- Au2IrWSe6 (P1): r2SCAN+rVV10 volume 23.6 Å³ per atom